Calculated properties

- bixbyite In₂O₃ in Ia-3, #206, Ga(In) defect, In site with S₆ symmetry, charge state +2, free-carrier scattering neglected: HSE06 (partly with r2SCAN force constants) + T-matrix and Boltzmann transport (remark: the same calculation in r2SCAN missed its lab check on dopants that give free carriers; the defect's scattering is probably a little low; rough, as an atom is too loosely held to be harmonic) critical defect density nc for a 10% loss of lattice thermal conductivity (LTC) at 300 K 2.1e+19 cm⁻³, critical defect density nc for a 50% loss of lattice thermal conductivity (LTC) at 300 K 4e+20 cm⁻³